Computed values

monoclinic HfO2 with a fluorinated (001) face carrying bridging fluorine at an areal density of 7.6 nm⁻², Br atom (bonded to H, and to Hf of the surface) of intact adsorbed HBr, θ = 0.95 nm⁻² by PBEsol ΔSCF on r2SCAN+rVV10 geometries (remark: its lab check passed, but had no case like this; one of several forms of this termination; the surface is metastable, as it has a lower form; at best metastable, as a reacted form is lower) -> Br 3d5/2 BE (vs. E_vac of the adsorbate-free surface, one-point calibration to experiment) 76.88 eV
bare Ta(110), Br atom (bonded to 4 Ta of the surface) of reacted HBr (split into Br (on Ta) and H (on Ta)), coverage 0.81 per nm² by r2SCAN ΔSCF on r2SCAN+rVV10 geometries (remark: other products may be lower) -> E_B(Br 3d5/2) (E_F = 0, calibrated to one experimental line) 70.11 eV
Ru(0001)-p(2×2)-O (θ = 1/4, hcp sites), Br atom (bonded to 3 Ru of the surface) of reacted TiBr4 (split into Br3Ti (on O and Ru) and Br (on Ru)), θ = 0.99 nm⁻² by PBEsol ΔSCF on r2SCAN+rVV10 geometries (remark: its lab check passed, but had no case like this; other products may be lower) -> E_B(Br 3d5/2) (E_F = 0, calibrated to one experimental line) 69.27 eV
adsorbate-free Y2O3(111) in the bixbyite structure, Br atom (bonded to 3 Y of the surface) of reacted HBr (split into Br (on Y) and H (on O)), θ = 0.52 nm⁻² by PBEsol ΔSCF on r2SCAN+rVV10 geometries (remark: its lab check passed, but had no case like this; other products may be lower) -> Br 3d5/2 BE (vs. E_vac of the adsorbate-free surface, one-point calibration to experiment) 73.78 eV
pristine Mo(110), Br atom (bonded to 3 Mo of the surface) of adsorbed atomic Br, θ = 0.89 nm⁻² by r2SCAN ΔSCF on r2SCAN+rVV10 geometries -> E_B(Br 3d5/2) (E_F = 0, calibrated to one experimental line) 69.68 eV
uncovered, distorted (100) face of TaN in its cubic phase, Br atom (bonded to Ta of the surface; one of 2 alike) of reacted Br2 (split into 2 × Br (on Ta)), θ = 0.65 nm⁻² by PBEsol ΔSCF on r2SCAN+rVV10 geometries (remark: its lab check passed, but had no case like this; the thin slab distorts; the surface is metastable, as it has a lower form; the slab is probably too thin, so it may be 0.4 eV off; other products may be lower) -> E_B(Br 3d5/2) (E_F = 0, calibrated to one experimental line) 68.68 eV
bare Pnma-NiSi(010) (shortest cell edge along b), Br atom (bonded to Si of the surface) of reacted TiBr4 (split into Br3Ti (on Ni and Si) and Br (on Si)), θ = 0.89 nm⁻² by RPBE ΔSCF on r2SCAN+rVV10 geometries (remark: its lab check passed, but had no case like this; the thin slab distorts; the surface is metastable, as it has a lower form; other products may be lower) -> E_B(Br 3d5/2) (E_F = 0, calibrated to one experimental line) 68.89 eV
clean a-Al2O3 slab, Br atom (bonded to Al of the surface) of reacted HBr (split into Br (on Al) and H (on O)), θ = 0.90 nm⁻² by HSE06 ΔSCF on r2SCAN+rVV10 geometries (remark: its lab check passed, but had no case like this; one small patch, and a learned potential made the glass; other products may be lower) -> Br 3d5/2 BE (vs. E_vac of the adsorbate-free surface, one-point calibration to experiment) 74.62 eV